Computed values

r²SCAN+rVV10 predicts that the reaction N2H4(g) + H* → N2H3* + H2(g) (exchange with a surface group; the molecule's H atom bonds to the surface group's H atom, and the rest of the molecule stays on the surface) at a surface Al atom on AlN (0001) surface, H-covered (top layer 75% H-covered, surface cell of 1.00 nm²) (remark: not checked against measurements) has an E_a (from the adsorbed state) of 0.54 eV and a TS energy relative to isolated reactants of -3.04 eV.

BEEF-vdW on rev-vdW-DF2 geometries gives an ordered monolayer of the phosphonic acid C4H11O3P (R-PO(OH)2 → RPO3H* + ½ H2, R = butyl) on (111) face of bare aluminum (3.63 molecules per square nanometre, with 1 in the computational cell) (remark: this kind of calculation missed its lab check; such changes were mostly too negative; a thicker slab binds a little more weakly) a work function shift relative to the uncoated surface of -1.64 eV.

r²SCAN gives substitutional Si on the P site at the P-core 30° Shockley partial in GaP in F-43m (Burgers vector 1/6⟨112⟩, line along ⟨110⟩, glide plane (111), core structure: glide set, with its core atoms paired along the line, one defect per 15.4 Å of line) (remark: this method missed its lab check in Si; includes the potential of a charged line, which depends on the cell) a dislocation binding energy of the defect with charge -1, positive if attractive of 0.83 eV.

r²SCAN gives Ag segregated to the coincidence interface between Cu(111) and Mo(110) (1 solute per 1.11 nm², 10:8 surface unit cell match, twist angle 5.3°, Mo strain 0.3% and -1.7%) (remark: not checked against measurements; an idealized interface, with no sites tried inside the Mo) an E_seg at the most favorable segregation site, relative to a substitutional site in bulk Cu (negative if bound) of -0.08 eV.

r²SCAN+rVV10//rev-vdW-DF2 predicts that the reaction Ru(acac)2(CO)2* → Ru(acac)(CO)2* + acac* on Ru(10-15) precovered with 10.6 B per nm² (1.69 nm² cell, acac: acetylacetonate) (remark: the same calculation in rev-vdW-DF2 missed its lab check on clean surfaces' barriers; the barrier may be too high, as the path starts above the reactants' lowest state; the surface itself rearranges; the search may have missed a lower arrangement of the layer; the clean surface was searched harder than the layer; DFT didn't follow the whole path; it binds differently on the clean surface; the clean surface's value is doubtful) has a coverage-induced shift of the transition-state energy from its clean-surface value, both relative to the gas phase of 1.40 eV.

r²SCAN+rVV10 predicts that a shorted capacitor of wurtzite Al0.67Sc0.33N (0001) on Pt(111) and under Hf-ended HfN(111) (8 cation planes thick, ordered alloy with zigzag chains of the rarer cation, fcc Pt and rock-salt HfN strained to fit the film, abrupt single-domain model, polarized away from the top interface) (remark: not checked against measurements) has a fraction of the bulk out-of-plane polarization retained at the center of the film of 106 %.

RPBE//rev-vdW-DF2 gives the reaction Ir(acac)* → Ir(CH3C(O)CHC(CH2)O)* + H* on Ir(100) (acac: acetylacetonate) a transition-state energy relative to the adsorbed reactant of 0.70 eV.

PBEsol (partly with r²SCAN force constants) + T-matrix predicts that an interstitial B atom (B_i) in 3C-SiC (q = +3) (remark: not checked against measurements; the defect's scattering is probably a little low; a charged defect's resonance can depend on the cell's size) has a lowest phonon scattering resonance frequency (sharp or broad) from phase-shift analysis of 12 THz.

HSE06-D3(BJ)//r²SCAN+rVV10 gives the reaction HfI2* + F* + HI(g) → HfI3* + HF(g) at a top Hf atom (originally bonded to 6 F) on non-crystalline HfOF2 (surface area of 1.39 nm² per cell) (remark: not checked against measurements; a state may be metastable; one site of one small amorphous model) a reaction energy of the ligand's uptake of 0.24 eV.

HSE predicts that an interstitial O atom (O_i) in ordered Ga0.25Al0.75P in P-43m (atomically ordered alloy) (remark: a lower state may be missing; this method missed its lab check) has a highest thermodynamically stable charge state of 0.00 e and a lowest stable defect charge state of -2 e.

r²SCAN+rVV10 predicts that aniline adsorbed on hydroxylated monoclinic ZrO2(-111), with 2.3 terminal OH, 2.3 bridging OH and 2.3 H2O per nm² (not dissociated, surface concentration 0.75E14 cm-2) (remark: not checked against measurements) has an E_slab+ads − E_slab − E_ads,free of -1.34 eV.

r²SCAN with semicore states predicts that an O atom (bonded to 2 In and 1 Ga at 1.83 to 2.16 Å) in amorphous InGaO_x (In/Ga = 1/1) (defect-free, melt-quenched sample 8) (remark: such values missed their lab check; a learned potential made the glass) has a ¹⁷O NMR quadrupolar coupling parameter C_Q of 4.50 MHz.

r²SCAN predicts that Cl substituting for Cu at the coincidence interface of Al-terminated θ-CuAl2(001) with Ti(0001) (substitutional solute, most open Cu site, 1.08 nm² of interface per solute atom, 3:15 commensurate surface cells, in-plane rotation 15°, titanium strained 0.1% and -3.6%) (remark: not checked against measurements; an idealized interface, with no sites tried inside the Ti; the partner has distorted; may depend strongly on the coverage; the host has moments that may be an artifact; the interface was relaxed in a higher electronic state; the solute relaxes over 1 Å off that site) has a segregation energy from its most stable form, off the lattice sites beside an empty Cu site, in bulk CuAl2 (negative if bound) of -1.97 eV.

optB88-vdW//rev-vdW-DF2 predicts that the surface reaction Si3H8* → SiH3SiH2SiH2* + H* over CoSi(100) (Co/Si termination) at a Me-amd coverage of 3.2 per nm² (1.56 nm² cell, Me-amd: N,N'-dimethylacetamidinate) (remark: the same calculation in rev-vdW-DF2 missed its lab check on clean surfaces' barriers; the layer has a lower arrangement that the search missed) has a transition-state level on the energy profile, with the gas-phase reactant as zero of -0.33 eV.

transition-state theory on r²SCAN+rVV10 predicts that a single Co adatom on Ta(110) with Pd in a quarter of its top layer (remark: not checked against measurements; functionals disagree on its spin; the added element's arrangement is assumed) has a jump rate per path along the easiest diffusion direction at 25 °C of 5.4 s⁻¹, a jump rate per path along the easiest diffusion direction at 100 °C of 1300 s⁻¹, a jump rate per path along the easiest diffusion direction at 250 °C of 660000 s⁻¹ and a jump rate per path along the easiest diffusion direction at 400 °C of 2.1e+07 s⁻¹.

rev-vdW-DF2//r²SCAN+rVV10 predicts that the etch step I2(g) → I (on a further Si) + I (on a further Si), with the surface's Si-Si parted, and Si-H formed (the first reaction of I2 near the Si-Si back bond of (*Si)3SiI) on H-terminated Si(111) (one H per surface Si atom) (simulation cell of 1.15 nm²) (remark: not checked against measurements) has an energy change on adsorption of the intact reactant (negative if bound) of -0.42 eV and a product energy minus the sum of the isolated reactant energies of 0.25 eV.